Simulation summary

Within transition-state theory on ωB97M-V//r2SCAN+rVV10, the reaction N-H* + RuCp2 → N-Ru(C5H5)* + CpH (RuCp2 = bis(cyclopentadienyl)ruthenium) on β-Si₃N₄(0001) with 6.0 OH/nm² and 6.0 NH/nm² (A = 1.50 nm², P = 10 Pa) (remark: r2SCAN+rVV10 missed its lab check on sticking probabilities; a higher saddle may lie on the way; a lower path may exist; a structure isn't fully relaxed; the slab has a lower form; with estimated vibrations) is found to have a log10 of the site-normalised net rate (s⁻¹) at 150 °C, parallel reactions not considered of -25.9, a log10 of the site-normalised net rate (s⁻¹) at 250 °C, parallel reactions not considered of -21.0, a log10 of the site-normalised net rate (s⁻¹) at 350 °C, parallel reactions not considered of -17.6 and a log10 of the site-normalised net rate (s⁻¹) at 450 °C, parallel reactions not considered of -15.2. Within transition-state theory on r2SCAN+rVV10, the reaction [C4H9S]* + TiCl4 → Cl* + [C4H9S]TiCl3 at a full inhibitor layer of butanethiol (bound by BuSH → C4H9S* + ½ H2; 5.7 per nm²), less one molecule per cell, on clean (0001) surface of ruthenium (A = 1.57 nm², P = 10 Pa) (remark: not checked against measurements; each molecule is taken to wait as the bound ion; from a constrained structure, not a true saddle; the adsorbed precursor is ionized, so this holds only at about one per cell; the products lie above the transition state; the separated products may be too high; the top may be a constrained point on the way into the layer; with estimated vibrations) is found to have a log10 of the site-normalised net rate (s⁻¹) at 150 °C, parallel reactions not considered of -20.2, a log10 of the site-normalised net rate (s⁻¹) at 250 °C, parallel reactions not considered of -12.7 and a log10 of the site-normalised net rate (s⁻¹) at 350 °C, parallel reactions not considered of -7.6. Within transition-state theory on HSE06-D3(BJ)//r2SCAN+rVV10, the reaction O-H* + AlMe3 → O-AlMe2* + CH4 (AlMe3 = trimethylaluminium) at a full inhibitor layer of (dimethylamino)trimethylsilane (bound by SiMe3(NMe2) + H* → SiC3H9* + C2H7N; 2.7 per nm²) on OH-terminated amorphous Al₂O₃ (7.2 OH nm⁻²) (A = 1.11 nm², P = 10 Pa) (remark: not checked against measurements; one patch of a glass that a learned potential made; the slab has a lower form; with estimated vibrations) is found to have a log10 of the site-normalised net rate (s⁻¹) at 150 °C, parallel reactions not considered of 1.1, a log10 of the site-normalised net rate (s⁻¹) at 250 °C, parallel reactions not considered of 0.4 and a log10 of the site-normalised net rate (s⁻¹) at 350 °C, parallel reactions not considered of 0.0. Within transition-state theory on HSE06-D3(BJ)//r2SCAN+rVV10, the reaction O-H* + TiI4 → O-TiI3* + HI on methylated amorphous SiO2 (a model of SiOCH), with 2.8 Si-CH3 and 1.4 OH per nm² (1.45 nm² cell, gas at 10 Pa) (remark: r2SCAN+rVV10 missed its lab check on sticking probabilities; one patch of a glass that a learned potential made; the slab may have a lower form) is found to have a log10 of the site-normalised net rate (s⁻¹) at 150 °C, parallel reactions not considered of 3.8, a log10 of the site-normalised net rate (s⁻¹) at 250 °C, parallel reactions not considered of 3.1, a log10 of the site-normalised net rate (s⁻¹) at 350 °C, parallel reactions not considered of 2.4 and a log10 of the site-normalised net rate (s⁻¹) at 450 °C, parallel reactions not considered of 2.0. Within transition-state theory on HSE06-D3(BJ)//r2SCAN+rVV10, the reaction O-[C5H13O2Si]* + HfCl4 → O-HfCl3* + [C5H13O2Si]Cl at a full inhibitor layer of trimethoxy(propyl)silane (bound by Si(nPr)(OMe)3 + H* → SiC5H13O2* + CH4O; 1.6 per nm²), less one molecule per cell, on OH-terminated amorphous Ta₂O₅ (4.7 OH nm⁻²) (A = 1.27 nm², P = 10 Pa) (remark: not checked against measurements; one patch of a glass that a learned potential made; the slab has a lower form; with estimated vibrations) is found to have a log10 of the site-normalised net rate (s⁻¹) at 150 °C, parallel reactions not considered of -17.1, a log10 of the site-normalised net rate (s⁻¹) at 250 °C, parallel reactions not considered of -11.3 and a log10 of the site-normalised net rate (s⁻¹) at 350 °C, parallel reactions not considered of -7.4. Within transition-state theory on rev-vdW-DF2//r2SCAN+rVV10, the reaction O-H* + GeH4 → O-GeH3* + H2 on OH-terminated amorphous HfO₂ (6.7 OH nm⁻²) (A = 1.19 nm², P = 10 Pa) (remark: this method missed its lab check on sticking probabilities; one patch of a glass that a learned potential made) is found to have a log10 of the site-normalised net rate (s⁻¹) at 150 °C, parallel reactions not considered of -14.2, a log10 of the site-normalised net rate (s⁻¹) at 250 °C, parallel reactions not considered of -11.4, a log10 of the site-normalised net rate (s⁻¹) at 350 °C, parallel reactions not considered of -9.4 and a log10 of the site-normalised net rate (s⁻¹) at 450 °C, parallel reactions not considered of -8.0. The reaction SiMe3(OMe) → SiMe3* + OMe* (SiMe3(OMe) = methoxytrimethylsilane) on bare Mo(110) (1.12 nm² cell, gas at 10 Pa) was studied in transition-state theory on r2SCAN+rVV10 (remark: this method missed its lab check on sticking probabilities; the product can fall back, so it assumes a further step that takes 1 s), where its log10 of the site-normalised net rate (s⁻¹) at 150 °C, parallel reactions not considered equals 4.3, its log10 of the site-normalised net rate (s⁻¹) at 250 °C, parallel reactions not considered equals 3.3, its log10 of the site-normalised net rate (s⁻¹) at 350 °C, parallel reactions not considered equals 2.2 and its log10 of the site-normalised net rate (s⁻¹) at 450 °C, parallel reactions not considered equals 0.3. The reaction HfCp(NMe2)3 → Hf(C5H5)(NMe2)2* + NMe2* (HfCp(NMe2)3 = (cyclopentadienyl)tris(dimethylamido)hafnium) on (110)-oriented W with a (2×1) superstructure of O in threefold hollows (one O per two surface W atoms) (A = 1.13 nm², P = 10 Pa) was studied in transition-state theory on optB88-vdW//r2SCAN+rVV10 (remark: r2SCAN+rVV10 missed its lab check on sticking probabilities; crowded by its periodic images; no saddle was found; the product can fall back, so it assumes a further step that takes 1 s), where its log10 of the site-normalised net rate (s⁻¹) at 150 °C, parallel reactions not considered equals 3.6, its log10 of the site-normalised net rate (s⁻¹) at 250 °C, parallel reactions not considered equals -0.9, its log10 of the site-normalised net rate (s⁻¹) at 350 °C, parallel reactions not considered equals -4.0 and its log10 of the site-normalised net rate (s⁻¹) at 450 °C, parallel reactions not considered equals -6.2. The reaction Ru(tmm)(CO)3 → Ru(tmm)(CO)2* + CO* (Ru(tmm)(CO)3 = tricarbonyl(trimethylenemethane)ruthenium) at a full inhibitor layer of butylamine (bound by BuNH2 → C4H10N* + ½ H2; 5.6 per nm²) on bare TiN(100) (1.78 nm² cell, gas at 10 Pa) was studied in transition-state theory on r2SCAN+rVV10 (remark: not checked against measurements; from a constrained structure, not a true saddle; its electronic state is in doubt; the final products' energy is unknown; with estimated vibrations), where its log10 of the site-normalised net rate (s⁻¹) at 150 °C, parallel reactions not considered equals -44.9, its log10 of the site-normalised net rate (s⁻¹) at 250 °C, parallel reactions not considered equals -36.8 and its log10 of the site-normalised net rate (s⁻¹) at 350 °C, parallel reactions not considered equals -31.2. The reaction SiMe2(nBu)(NMe2) → SiMe2(nBu)* + NMe2* (SiMe2(nBu)(NMe2) = butyl(dimethylamino)dimethylsilane) on clean (111) surface of copper (A = 1.48 nm², P = 10 Pa) was studied in transition-state theory on optB88-vdW//r2SCAN+rVV10 (remark: r2SCAN+rVV10 missed its lab check on sticking probabilities; the product can fall back, so it assumes a further step that takes 1 s; with estimated vibrations), where its log10 of the site-normalised net rate (s⁻¹) at 150 °C, parallel reactions not considered equals -11.8, its log10 of the site-normalised net rate (s⁻¹) at 250 °C, parallel reactions not considered equals -12.2, its log10 of the site-normalised net rate (s⁻¹) at 350 °C, parallel reactions not considered equals -12.8 and its log10 of the site-normalised net rate (s⁻¹) at 450 °C, parallel reactions not considered equals -13.3.